DFT results

Hf6VSb2 in P31m, neutral interstitial C, 27-atom simulation cell; r²SCAN+SOC; N(E) within ~0.4 eV of EF 0.675 states/eV per atom
MgAgF4 in P21/c, neutral interstitial H, 24-atom simulation cell; PBEsol; max. displacement of host atoms 0.472 Å
Ni2Cu3Al3 in P-62m; EAM (force field) (remark: without LO-TO splitting); highest optical phonon frequency at Γ 318 1/cm
HfZrTaS6, As substituting for S (next to 1 Hf and 2 Zr) in a sheet, 1/18 substitution; BEEF-vdW (remark: doubtful); N(E) within ~0.4 eV of EF 0.326 states/eV per atom
CdSnPSb in Cc; PBEsol; incompressibility 51 GPa
Li4CdP2 in R-3m; PBEsol; computed largest energy gap near the Fermi level 0.583 eV; computed occupied-unoccupied gap 0.583 eV
Cs2Hg3Ge2S8 in P-1, (110) facet, 8.0 Å thick film; PBEsol; E_surf 0.23 J m⁻²
Ge2TeS2 in Cc, neutral missing Ge atom (4-fold site), pure-element reservoirs, 30-atom supercell; r²SCAN; E_form 1.14 eV
MoSn2 in I4/mcm, Cd substituting for Sn, 1 in 16; PBEsol; N(E) within ~0.4 eV of EF 0.538 states/eV per atom
CaMgAuIn in Cmc21, (010) facet, 10.4 Å thick film; PBEsol; electron work function 2.89 eV
lead dioxide (PbO2) in Pnma, (001) facet, 5.6 Å thick film; LDA (remark: doubtful: the gap is so narrow that the bands may be crossed or inverted); computed smallest direct gap 0.080 eV
Cs2PbO2 in P-1; r²SCAN+rVV10; computed band gap Eg 2.10 eV